amorphous SiO<sub>2</sub> with 4.1 OH/nm², tetrakis(dimethylamido)hafnium adsorbed on a full inhibitor layer of pivalic acid (bound by tBuCOOH + OH* → C5H9O2* + H2O; 2.8 per nm²), less one molecule per cell,, 1.45 nm² surface unit cell; transition-state theory on HSE06-D3(BJ)//r2SCAN+rVV10 (remark: not checked against measurements; one patch of a glass that a learned potential made; the slab has a lower form; with estimated vibrations); E<sub>a</sub>(molecular desorption, 250 °C) in the Arrhenius rate law 0.89 eV; log10(k<sub>des</sub>/s⁻¹) for molecular desorption at 150 °C 8.4; log10(k<sub>des</sub>/s⁻¹) for molecular desorption at 250 °C 10.5; log10(k<sub>des</sub>/s⁻¹) for molecular desorption at 350 °C 11.9